Calculated properties

crystal & space group & system & method & remark & result \\
\hline
yttrium aluminum garnet (Y$_3$Al$_5$O$_{12}$) & - & zinc atom occupying an aluminum lattice site, Wyckoff position 24d, coordinated by 4 O at an average distance of 1.77 Å & r²SCAN & this charge state isn't settled & Zn–O nearest-neighbour bond length for charge +2 1.78 Å; magnitude of the Zn displacement from its lattice site for defect charge +2 0.99 Å; Zn–O nearest-neighbour bond length for charge 0 1.87 Å; magnitude of the Zn displacement from its lattice site for defect charge 0 0.02 Å \\
hexagonal lanthanum(III) oxide & #164 & zinc interstitial & HSE & - & Zn–O nearest-neighbour bond length for charge +2 1.96 Å; Zn–O nearest-neighbour bond length for charge -3 2.08 Å \\
hafnon (hafnium(IV) silicate) & - & zinc atom occupying a hafnium lattice site & HSE & this charge state isn't settled & Zn–O nearest-neighbour bond length for charge -2 2.12 Å; magnitude of the Zn displacement from its lattice site for defect charge -2 0.00 Å \\
alpha-quartz silicon(IV) oxide & #154 & zinc atom occupying a silicon lattice site & r²SCAN & this charge state isn't settled & Zn–O nearest-neighbour bond length for charge +3 1.86 Å; magnitude of the Zn displacement from its lattice site for defect charge +3 2.24 Å; Zn–O nearest-neighbour bond length for charge +2 1.83 Å; magnitude of the Zn displacement from its lattice site for defect charge +2 2.02 Å; Zn–O nearest-neighbour bond length for charge 0 1.83 Å; magnitude of the Zn displacement from its lattice site for defect charge 0 0.14 Å \\
lead zirconate titanate 50/50 (Pb$_2$ZrTiO$_6$) & #160 & zinc atom occupying a lead lattice site, Wyckoff 3a site, 9-fold coordinated by O, mean neighbour distance 2.77 Å & HSE & this charge state isn't settled & Zn–O nearest-neighbour bond length for charge +2 1.99 Å; magnitude of the Zn displacement from its lattice site for defect charge +2 0.69 Å; Zn–O nearest-neighbour bond length for charge 0 2.01 Å; magnitude of the Zn displacement from its lattice site for defect charge 0 1.24 Å; Zn–O nearest-neighbour bond length for charge -2 2.84 Å; magnitude of the Zn displacement from its lattice site for defect charge -2 0.28 Å \\
cubic yttrium(III) oxide & - & zinc interstitial & DD-RSH-CAM & the guest may have taken a host atom's site & Zn–O nearest-neighbour bond length for charge -2 2.30 Å \\